Simulation summary

* gaseous PMe2(tBu)⁺, doublet, cation of: (tert-butyl)dimethylphosphine: ωB97X-D3(BJ) Hirshfeld partial charge on phosphorus 0.45 e, charge per CH3 ligand (Hirshfeld) 0.15 e, Hirshfeld charge on the tert-butyl group 0.25 e, Hirshfeld spin density on P 0.71, Hirshfeld spin population of each methyl group bound to the central atom 0.09, Hirshfeld spin population on the CMe3 ligand 0.11